Calculated properties

gaseous SeH(SMe)⁺, doublet, cation of: hydrido(methanethiolato)selenium by ωB97X-D3(BJ) => Se(center)–H(ligand) distance 1.472 Å, R_Se–S 2.110 Å, H–Se–S interatomic angle 92 deg
gaseous SeH(tBu)⁺, doublet, cation of: (tert-butyl)hydridoselenium by ωB97X-D3(BJ) => Se(center)–H(ligand) distance 1.477 Å, Se(center)–C(ligand) distance 1.977 Å, C–Se–H interatomic angle 97 deg
gaseous SeH(NiPr2) by PBE0-D3(BJ) => d(Se-H), centre to ligand 1.485 Å, d(Se-N), centre to ligand 1.828 Å, intrinsic atomic orbital (IAO) charge of the central Se atom 0.15 e, q(Se) of the central atom from Bader analysis 0.47 e
gaseous SeHCl by PBE0-D3(BJ) => d(Se-H), centre to ligand 1.469 Å, d(Se-Cl), centre to ligand 2.159 Å, intrinsic atomic orbital (IAO) charge of the central Se atom 0.12 e, q(Se) of the central atom from Bader analysis 0.42 e
gaseous SeHCl⁻, doublet, anion of: chlorohydridoselenium by ωB97X-D3(BJ) => R_Se–H 1.462 Å, R_Se–Cl 2.793 Å, Cl–Se–H interatomic angle 84 deg
gaseous SeH(OiPr), name: hydrido(isopropoxo)selenium by ωB97X-D3(BJ) => Se(center)–H(ligand) distance 1.475 Å, R_Se–O 1.786 Å, H–Se–O interatomic angle 98 deg
gaseous SeH(NMe2)⁺, doublet, cation of: (dimethylamido)hydridoselenium by ωB97X-D3(BJ) => Se(center)–H(ligand) distance 1.468 Å, R_Se–N 1.776 Å, H–Se–N interatomic angle 95 deg
gaseous SeH(NCO) by PBE0-D3(BJ) => d(Se-H), centre to ligand 1.466 Å, d(Se-N), centre to ligand 1.833 Å, intrinsic atomic orbital (IAO) charge of the central Se atom 0.24 e, q(Se) of the central atom from Bader analysis 0.58 e